Computed values

Task: estimate the r2SCAN result for Zn diffusion via vacancies in hexagonal Ta₂AlC (P6₃/mmc) (on the Al sublattice, in a pair with one Al vacancy) (remark: not checked against measurements; activation energies built on it missed their lab check).
Answer: Em in the (001) plane 0.66 eV and peak energy of the highest impurity–vacancy exchange step, measured from the most strongly bound impurity–vacancy pair 0.53 eV

Q: What does PBEsol on r²SCAN geometries give for Ag migration by the vacancy mechanism in ScAl (Pm-3m) (on Al's site, paired with a vacancy of Al) (remark: not checked against measurements; the whole cell distorts, so it may depend on the cell's size; an upper bound; activation energies built on it missed their lab check)?
A: The migration energy for three-dimensional diffusion is 2.56 eV and the peak energy of the highest impurity–vacancy exchange step, measured from the most strongly bound impurity–vacancy pair is 2.31 eV.

Q: What does optB86b-vdW on r²SCAN geometries give for Re diffusion via vacancies in orthorhombic Ni₂Si (Pnma) (at a Ni lattice site with a paired Ni vacancy, cell axes ordered b < a < c) (remark: not checked against measurements; activation energies built on it missed their lab check)?
A: The migration energy along [010] is 1.75 eV, the upper-bound migration barrier for diffusion in the (100) plane is 2.48 eV, the upper bound on the migration barrier for three-dimensional diffusion is 2.71 eV and the peak energy of the highest impurity–vacancy exchange step, measured from the most strongly bound impurity–vacancy pair is 1.75 eV.

Task: estimate the PBEsol on r²SCAN geometries result for Hf diffusion via vacancies in tetragonal IrO₂ (P4₂/mnm) (on the Ir sublattice, in a pair with one Ir vacancy) (remark: not checked against measurements; a structure wasn't relaxed in its final electronic state; activation energies built on it missed their lab check).
Answer: migration energy along [001] 4.79 eV, upper bound on the migration barrier for three-dimensional diffusion 4.79 eV and peak energy of the highest impurity–vacancy exchange step, measured from the most strongly bound impurity–vacancy pair 2.82 eV

Task: estimate the HSE06 on r²SCAN geometries result for Ag migration by the vacancy mechanism in Mo2C (Pbcn) (on Mo's site, paired with a vacancy of Mo, axes a < c < b) (remark: not checked against measurements; a hybrid on so coarse a k-mesh is unreliable in a metal; activation energies built on it missed their lab check).
Answer: migration energy for three-dimensional diffusion 3.29 eV

Task: estimate the optB86b-vdW on r²SCAN geometries result for Re diffusion via vacancies in hexagonal NbB₂ (P6/mmm) (on the Nb sublattice, in a pair with one Nb vacancy) (remark: not checked against measurements; activation energies built on it missed their lab check).
Answer: Em in the (001) plane 5.05 eV, upper bound on the migration barrier for three-dimensional diffusion 7.88 eV and peak energy of the highest impurity–vacancy exchange step, measured from the most strongly bound impurity–vacancy pair 4.20 eV

Task: estimate the optB86b-vdW on r²SCAN geometries result for Y diffusion via vacancies in tetragonal CuAl₂ (I4/mcm) (on the Al sublattice, in a pair with one Al vacancy) (remark: not checked against measurements; an upper bound; activation energies built on it missed their lab check).
Answer: Em in the (110) plane 2.00 eV, upper bound on the migration barrier for three-dimensional diffusion 2.39 eV and peak energy of the highest impurity–vacancy exchange step, measured from the most strongly bound impurity–vacancy pair 1.72 eV

Task: estimate the HSE06 result for migration of the Sc_Ca–V_Ca pair in cubic CaF₂ (path: the lowest for long-range travel, charge -1) (remark: not checked against measurements).
Answer: Em 1.99 eV, volume of migration, defined as +∂Em/∂p 23.2 Å3, dE_m/dε for in-plane biaxial strain, (001) plane (ε > 0 in tension, min. over orientations) -206 meV/%, rate of change of the diffusion barrier with equibiaxial tensile strain in the (001) plane, highest value over orientations -134 meV/%, lowest (signed) strain coefficient of the migration energy among orientations, under uniaxial tension along [110] -87 meV/% and largest (most positive) strain coefficient of the migration energy among orientations, under uniaxial tension along [110] 18 meV/%

Q: What does PBEsol on r²SCAN geometries give for Be diffusion via vacancies in hexagonal VN (P6̄m2) (substituting for V, as a complex with a vacant V site) (remark: not checked against measurements; a structure wasn't relaxed in its final electronic state; activation energies built on it missed their lab check)?
A: The Em in the (001) plane is 2.63 eV, the upper bound on the migration barrier for three-dimensional diffusion is 3.10 eV and the peak energy of the highest impurity–vacancy exchange step, measured from the most strongly bound impurity–vacancy pair is 2.27 eV.

Q: What does optB86b-vdW on r²SCAN geometries give for Sb migration by the vacancy mechanism in Pd2Si (P-62m) (on Pd's site, paired with a vacancy of Pd) (remark: not checked against measurements; the whole cell distorts, so it may depend on the cell's size; an upper bound; activation energies built on it missed their lab check)?
A: The Em in the (001) plane is 1.24 eV, the upper bound on the migration barrier for three-dimensional diffusion is 2.36 eV and the peak energy of the highest impurity–vacancy exchange step, measured from the most strongly bound impurity–vacancy pair is 1.17 eV.

Q: What does optB86b-vdW on r²SCAN geometries give for interstitial Ir diffusion in cubic Nb (Im3̄m) (remark: not checked against measurements; activation energies built on it missed their lab check)?
A: The migration energy for three-dimensional diffusion is 0.07 eV.

Q: What does PBEsol on r²SCAN geometries give for Ga migration by the vacancy mechanism in Ru2Al3 (I4/mmm) (on Ru's site, paired with a vacancy of Ru) (remark: not checked against measurements; an upper bound; activation energies built on it missed their lab check)?
A: The Em in the (001) plane is 3.34 eV, the upper bound on the migration barrier for three-dimensional diffusion is 6.39 eV and the peak energy of the highest impurity–vacancy exchange step, measured from the most strongly bound impurity–vacancy pair is 2.30 eV.

Q: What does RPBE give for diffusion of the Mo vacancy along the (112)[1-10] symmetric tilt grain boundary in C11b MoSi2 (remark: not checked against measurements)?
A: The migration barrier along [11̄0] is 3.23 eV, the migration barrier along [111̄] is 3.61 eV, the minimum migration barrier over directions, relative to the bulk value is -2.10 eV and the migration barrier in the easiest direction minus the bulk's, plus the segregation energy is -2.97 eV.

Q: What does RPBE give for diffusion of the pair of substitutional W and a vacancy on Al sites along the Σ5 (310)[001] symmetric tilt grain boundary in CsCl-type RhAl (remark: not checked against measurements)?
A: The migration barrier along [13̄0] is 4.03 eV.

Task: estimate the PBEsol on r²SCAN geometries result for Sc diffusion via vacancies in tetragonal WSi₂ (I4/mmm) (on the W sublattice, in a pair with one W vacancy) (remark: not checked against measurements; an upper bound; activation energies built on it missed their lab check).
Answer: Em in the (001) plane 6.74 eV, upper bound on the migration barrier for three-dimensional diffusion 9.82 eV and peak energy of the highest impurity–vacancy exchange step, measured from the most strongly bound impurity–vacancy pair 3.95 eV

Task: estimate the optB86b-vdW on r²SCAN geometries result for W migration by the interstitial mechanism in Ta5N6 (P63/mcm) (remark: not checked against measurements; a lower path may be missing; may be a little too low, as the path may rely on the cell's periodic images).
Answer: Em in the (001) plane 4.04 eV, upper bound on the migration barrier for three-dimensional diffusion 6.13 eV and solution energy at the highest saddle point, relative to bulk W 7.28 eV